Q: What does ωB97M-V with measured sublimation enthalpies give for the reaction Mo((CH3)3CN)2(N(CH3)2)2(g) + 2 AlH3(N(CH3)3)(g) → Mo(s) + 2 AlH3(g) + 6 CH3NCH2(g) + 3 C2H6(g) (remark: this method missed its lab check)?
A: The ΔHr at 298 K is 5.94 eV.

Q: What does HSE06 hybrid DFT give for interstitial H defect near the a-SiO2/β-Ga2O3 interface with (010) orientation (site in a-SiO2 at 0.6 Å from interface no. 2, bound to 1 O in the +1 state and to 1 Ga in the -1 state) (remark: one site in one model; this method missed its lab check; includes rebonding)?
A: The configuration-coordinate difference ΔQ between the +1 and -1 charge states is 7.3 amu^½ Å.

Q: What does RPBE//r²SCAN+rVV10 give for the removal of one surface atom as SiO(g) on initially bare 4H-SiC(11-20), after adsorbing 3.7 O per nm² (1.07 nm² cell) (remark: not checked against measurements; a lower structure may exist; a rebuilt layer, which a real surface needn't reach; an upper bound)?
A: The removal energy of the most easily removed site found, with surface species providing any ligands is 5.57 eV.

Q: What does transition-state theory on r²SCAN+rVV10 give for the reaction O-H* + AlMe2(OiPr) → O-AlMe(OiPr)* + CH4 (first ligand exchange) on Ge(100)-(2×1):OH,H with one OH and one H per dimer and the OH groups aligned along one side of the row (A = 1.28 nm² per surface cell) (remark: this method missed its lab check on barriers)?
A: The lg(k/s⁻¹), adsorbed state → TS, at 100 °C is 2.0, the lg(k/s⁻¹), adsorbed state → TS, at 200 °C is 4.4, the lg(k/s⁻¹), adsorbed state → TS, at 300 °C is 6.0 and the lg(k/s⁻¹), adsorbed state → TS, at 400 °C is 7.1.

Q: What does r²SCAN+rVV10 give for wurtzite-type ZnO with sodium substituted on 16.7% and boron on 16.7% of the cation sites (zero stress, single Zn32Na8B8O48 SQS, homogeneous polarization switching via the nonpolar h-BN-like phase)?
A: The V/N_cation at the transition state is 22.51 Å^3, the c/a at the transition state is 1.317 and the theoretical band-gap energy (at the transition state) is 1.41 eV.

Q: What does rev-vdW-DF2 give for Hf(CH2)(CH3)Cp2 adsorbed on Si-terminated HfSi(210) (axes b < c < a)?
A: The longest C–C bond in the adsorbed species is 1.43 Å.

Task: estimate the r²SCAN+rVV10 result for the GaN(0001) surface precovered with 3/4 ML NH2 and 1/4 ML NH3 atop Ga, with 1.9 HF per nm² then adsorbed (surface area of 1.05 nm² per cell) (remark: the polar slab has an unscreened field).
Answer: shift of the vacuum level from the unmodified surface, relative to the potential deep in the slab -0.27 eV

Task: estimate the r2SCAN meta-GGA result for an In atom (bonded to 4 O and 1 H; to 5 O without the defect; 1.96 Å from the defect) at an O vacancy holding one H (charge +1; as H on metal; the missing O was bonded to 1 In and 2 Ga; nearest metals Ga at 1.9 Å, In at 2.2 Å, Ga at 2.3 Å, Ga at 3.1 Å and Ga at 3.7 Å) in amorphous In-Ga-O with In:Ga = 1:2 (remark: not checked against measurements; a learned potential made the glass; without the cell's charged background, about 0.2 eV higher per unit of positive charge; with the core hole its sign may differ).
Answer: In 1s binding energy shift without final-state effects, relative to the In average in the defect-free film 0.84 eV and In 1s binding energy shift in the initial-state approximation, relative to the same atom without the defect 0.43 eV

Task: estimate the r2SCAN meta-GGA result for Si on Hf's site next to interstitial H in HfSiO4 in I41/amd (in its lowest form at each charge) (remark: the supercell may bias an open shell's anisotropy; not checked against measurements).
Answer: dE_f/dε_∥ ((001) biaxial strain, tension positive, charge state +2, EF = E_VBM) 260 meV/%, rate of change of the formation energy with uniaxial-stress tensile strain along [100], q = +2, Fermi energy at the valence band edge, lowest value over orientations 43 meV/% and upper limit over orientations of the formation energy vs. tensile strain slope, uniaxial stress along [100], charge +2, Fermi energy at the valence band edge 204 meV/%

Task: estimate the optB86b-vdW on r²SCAN geometries result for chromium diffusion by exchange with a vacancy in titanium monosilicide in Pnma, #62 (on the Ti site, paired with a V_Ti, axes b < c < a).
Answer: Cr magnetic moment in the lowest-energy configuration 1.16 Bohr magnetons

Q: What does r²SCAN+rVV10//rev-vdW-DF2 give for the reaction Cu(P(CH3)3)(Cp)* → Cu(Cp)* + P(CH3)3* on Al-terminated θ-CuAl2(001) precovered with 6.6 CH3 per nm² (in-plane cell area 1.83 nm²) (remark: the same calculation in rev-vdW-DF2 missed its lab check on clean surfaces' barriers; the surface itself rearranges; the layer rearranges into a higher form than its reference, and a lower one may exist; it binds differently on the clean surface)?
A: The transition-state energy relative to that on the clean surface, both referenced to the gas phase is 1.71 eV.

Task: estimate the RPBE result for a pair made of a substitutional nickel atom and the vacancy in face-centered cubic platinum (in the lowest-energy configuration along its migration path) (remark: a rival form or path lies close; the same calculation in PBEsol missed its lab check).
Answer: P_min, lowest principal value of the elastic dipole tensor Pij (P > 0 for expansion) -15.6 eV, middle principal value of the elastic dipole tensor Pij (positive = expands the crystal) -15.3 eV and elastic dipole tensor, max. principal value (> 0 for expansion) -15.3 eV

Q: What does r²SCAN ΔSCF on r²SCAN+rVV10 geometries give for a surface O atom (bonded to Si, and to Ta of the adsorbate; 0.1 Å above the adsorbate-free surface's top heavy atom) beside the adsorbed product of the step O-Ta(NMe2)4* + NH3 → O-Ta(NH2)(NMe2)3* + HNMe2 (earlier: Ta(NMe2)5 binds at O-H and loses NMe2 as HNMe2) on α-cristobalite SiO2(101) with 4.9 single silanols per nm² (coverage 0.61 per nm²) (remark: its lab check passed, but had no case like this; the product may have lower forms)?
A: The O 1s core-level binding energy (CLBE, from the surface's pre-adsorption vacuum level, aligned to one measured peak) is 536.41 eV, the ΔBE(O 1s) vs. the substrate peak is -1.56 eV, the ΔBE_initial(O 1s) vs. substrate peak is -0.72 eV and the O 1s XPS shift due to final-state effects, measured from the substrate's own peak is -0.84 eV.

Q: What does HSE06-D3(BJ)//r²SCAN+rVV10 with a ωB97M-V cluster correction give for the etch step (*N)2(*NH)Si(OCH3) + HF(g) → (*N)2(*NH)SiF + CH3OH(g) (HF replacing OCH3) on β-Si3N4(0001) surface with 6.0 NH2 groups and 6.0 NH groups per nm² (simulation cell of 1.50 nm²) (remark: not checked against measurements)?
A: The ΔE_ads prior to reaction (< 0 when bound) is -0.79 eV.

Task: estimate the rev-vdW-DF2 result for solid Mg(C9H15BN)2 (C9H15BN has SMILES CC1=CB(N(C)C)C=C(C)[CH-]1) (molecular solid, P21/c, 2 f.u. per primitive cell) (remark: this method missed its lab check on differences between like compounds; this functional's sublimation energies depend on the pseudopotentials).
Answer: static-lattice sublimation energy 131.8 kJ mol⁻¹, enthalpy change on sublimation at 298 K 126.9 kJ mol⁻¹, static sublimation energy without molecular relaxation 134.1 kJ mol⁻¹ and energy change on relaxing an isolated molecule from its crystal geometry -2.3 kJ mol⁻¹

Task: estimate the DD-PBE0 on HSE06 geometries result for a tungsten substitutional on aluminum in 2H-aluminum nitride (-1 charge state, spin-2, near-Cs symmetry) (remark: sensitive to the k-mesh).
Answer: total spin-up minus spin-down population of the Al atoms 0.61 electrons, total spin-up minus spin-down population of the N atoms 0.90 electrons and total spin-up minus spin-down population of the W atoms 2.48 electrons